Simulation summary

Q: What does r²SCAN give for orthorhombic ordered Sn<sub>0.2</sub>Ge<sub>0.1</sub>Si<sub>0.7</sub> (Imm2) (+4.5% shear strain between [001] and [100])?
A: The E(ε) − E(0) is 9.163 meV/atom and the shear stress τ is 2.851 GPa.

Q: What does PET-OMAD-S (machine-learned potential) give for AlGa5P6 (Cm) (+2% biaxial strain in the (100) plane, other dimensions held)?
A: The E(ε) − E(0) is 9.523 meV/atom and the average in-plane stress (tensile positive) is 3.623 GPa.

Q: What does GGA-PBEsol give for NbCrGe (P-62m) (+4.5% uniaxial strain along [0001])?
A: The E(ε) − E(0) is 13.62 meV/atom and the σ<sub>uniaxial</sub> (tensile > 0) is 6.895 GPa.

Task: estimate the MACE-MPA-0 (machine-learned potential) result for HfTiGe2 (Pmma) (+2.4% biaxial strain in the (001) plane) (remark: doubtful).
Answer: E(ε) − E(0) 14.98 meV/atom and average in-plane stress (tensile positive) 5.172 GPa

Q: What does LDA give for cubic MoCo<sub>2</sub> (Fd-3m) (+1.5% uniaxial strain along [001], other dimensions held) (remark: doubtful)?
A: The E(ε) − E(0) is 3.665 meV/atom and the σ<sub>uniaxial</sub> (tensile > 0) is 6.891 GPa.

Q: What does PET-OMat-S (machine-learned potential) give for Ti4NiCu3Al4 (Pm) (+1.5% biaxial strain in the (001) plane)?
A: The E(ε) − E(0) is 4.871 meV/atom and the average in-plane stress (tensile positive) is 3.487 GPa.

Task: estimate the PET-OMat-S+D3(BJ) (machine-learned potential) result for a nanosheet of ordered In<sub>0.5</sub>Ga<sub>0.5</sub>Se (+2% uniaxial strain along a shortest lattice vector, other dimensions held).
Answer: E(ε) − E(0) 2.336 meV/atom and uniaxial stress (tension positive) 1.113 N/m

Q: What does LDA give for h-BN (P63/mmc) (+2% biaxial strain in the (0001) plane, other dimensions held)?
A: The E(ε) − E(0) is 23.31 meV/atom and the average in-plane stress (tensile positive) is 20.86 GPa.

Q: What does PET-OMAD-S (machine-learned potential) give for NiAs-type MoN (P6<sub>3</sub>/mmc) (-1.5% uniaxial strain along [1-100])?
A: The E(ε) − E(0) is 2.738 meV/atom and the σ<sub>uniaxial</sub> (tensile > 0) is -6.229 GPa.

Q: What does r²SCAN give for trigonal ordered Sn<sub>0.875</sub>Si<sub>0.125</sub> (P3m1) (+1.5% biaxial strain in the (10-10) plane, other dimensions held)?
A: The E(ε) − E(0) is 5.137 meV/atom and the average in-plane stress (tensile positive) is 1.565 GPa.

Q: What does vdW-DF-C09 give for Pt4S3Se3Te2 (Pm) (+1.5% uniaxial strain along [100])?
A: The E(ε) − E(0) is 0.452 meV/atom and the σ<sub>uniaxial</sub> (tensile > 0) is 0.467 GPa.

Q: What does PBE+D3(BJ) give for hexagonal TaMo<sub>3</sub>Se<sub>8</sub> (P-6m2) (+0.8% biaxial strain in the (0001) plane)?
A: The E(ε) − E(0) is 1.534 meV/atom and the average in-plane stress (tensile positive) is 1.681 GPa.

Q: What does Tersoff (force field) give for ZnO (+1% uniaxial strain along [11-20])?
A: The E(ε) − E(0) is 0.352 meV/atom and the σ<sub>uniaxial</sub> (tensile > 0) is 0.773 GPa.

Q: What does PET-OMat-S+D3(BJ) (machine-learned potential) give for tetradymite-type Sb<sub>2</sub>SeTe<sub>2</sub> (-0.8% biaxial strain in the (0001) plane)?
A: The E(ε) − E(0) is 0.748 meV/atom and the average in-plane stress (tensile positive) is -0.525 GPa.

Q: What does GFN1-xTB (tight binding) give for SnSi4C5 (P3m1) (-2.4% biaxial strain in the (0001) plane)?
A: The E(ε) − E(0) is 21.80 meV/atom and the average in-plane stress (tensile positive) is -12.96 GPa.

Task: estimate the r²SCAN result for hexagonal Mg<sub>14</sub>AgSb (P-6m2) (-2% uniaxial strain along [0001]) (remark: doubtful).
Answer: E(ε) − E(0) 2.437 meV/atom

Q: What does PET-MAD-S 1.6 (machine-learned potential) give for cubic PdSe<sub>2</sub> (Pa-3) (-3% uniaxial strain along [111], other dimensions held)?
A: The E(ε) − E(0) is 6.356 meV/atom and the σ<sub>uniaxial</sub> (tensile > 0) is -3.373 GPa.

Task: estimate the GGA-PBEsol result for beta-Si<sub>3</sub>N<sub>4</sub> (-1.6% biaxial strain in the (0001) plane).
Answer: E(ε) − E(0) 9.542 meV/atom and average in-plane stress (tensile positive) -9.060 GPa

Q: What does GGA-PBEsol give for In5P2Sb3 (R3m) (-2.25% biaxial strain in the (11-20) plane, other dimensions held)?
A: The E(ε) − E(0) is 12.02 meV/atom and the average in-plane stress (tensile positive) is -2.899 GPa.

Task: estimate the LDA result for hexagonal WMoS<sub>2</sub>Te<sub>2</sub> (P-6m2) (-4.5% uniaxial strain along [1-100]).
Answer: E(ε) − E(0) 25.92 meV/atom and σ<sub>uniaxial</sub> (tensile > 0) -8.560 GPa

Task: estimate the PBE+D3(BJ) result for SnPtS3Se (P3m1) (-1.6% biaxial strain in the (0001) plane).
Answer: E(ε) − E(0) 6.213 meV/atom and average in-plane stress (tensile positive) -2.973 GPa

Q: What does GGA-PBE give for double perovskite Cs<sub>2</sub>AgSbCl<sub>6</sub> (Fm-3m) (-3% uniaxial strain along [001], other dimensions held)?
A: The E(ε) − E(0) is 3.821 meV/atom and the σ<sub>uniaxial</sub> (tensile > 0) is -1.361 GPa.

Q: What does MACE-MPA-0 (machine-learned potential) give for tetragonal Tl<sub>2</sub>Ba<sub>2</sub>CuO<sub>6</sub> (+2.25% biaxial strain in the (100) plane, other dimensions held)?
A: The E(ε) − E(0) is 8.277 meV/atom and the average in-plane stress (tensile positive) is 3.361 GPa.

Q: What does PET-MAD-S 1.6+D3(BJ) (machine-learned potential) give for monoclinic LuSc<sub>5</sub>Ta<sub>2</sub>O<sub>14</sub> (C2) (+1.2% biaxial strain in the (001) plane)?
A: The E(ε) − E(0) is 2.875 meV/atom and the average in-plane stress (tensile positive) is 3.232 GPa.

Task: estimate the PET-OMat-S (machine-learned potential) result for InGa3As2Sb2 (Pm) (-3% biaxial strain in the (001) plane).
Answer: E(ε) − E(0) 16.57 meV/atom and average in-plane stress (tensile positive) -3.182 GPa

Task: estimate the r2SCAN+D3(BJ) result for beta-Ge<sub>3</sub>N<sub>4</sub> (P6<sub>3</sub>/m) (+2% biaxial strain in the (0001) plane, other dimensions held).
Answer: E(ε) − E(0) 14.38 meV/atom and average in-plane stress (tensile positive) 9.052 GPa

Q: What does SevenNet-l3i5 (machine-learned potential) give for AuBe5-type ZrNi<sub>5</sub> (F-43m) (+1.2% biaxial strain in the (111) plane)?
A: The E(ε) − E(0) is 3.306 meV/atom and the average in-plane stress (tensile positive) is 3.459 GPa.

Q: What does GGA-PBEsol give for 4H-SiC (-0.5% biaxial strain in the (10-10) plane)?
A: The E(ε) − E(0) is 0.918 meV/atom and the average in-plane stress (tensile positive) is -2.789 GPa.

Q: What does PET-OMat-S+D3(BJ) (machine-learned potential) give for Mo4SSe3Te4 (P3m1) (+1.6% biaxial strain in the (0001) plane, other dimensions held)?
A: The E(ε) − E(0) is 6.574 meV/atom and the average in-plane stress (tensile positive) is 2.906 GPa.

Task: estimate the MACE-MPA-0 (machine-learned potential) result for La4Y2O9 (R3) (+1% biaxial strain in the (0001) plane).
Answer: E(ε) − E(0) 2.137 meV/atom and average in-plane stress (tensile positive) 2.146 GPa

Task: estimate the rigid-ion Morse (force field) result for Ba3GeO5 (I4/mcm) (+1% biaxial strain in the (001) plane).
Answer: E(ε) − E(0) 0.914 meV/atom and average in-plane stress (tensile positive) 0.820 GPa

Q: What does PET-OMat-S (machine-learned potential) give for Mn2PtNi5 (Cmmm) (+2% uniaxial strain along [100])?
A: The E(ε) − E(0) is 2.182 meV/atom and the σ<sub>uniaxial</sub> (tensile > 0) is 2.997 GPa.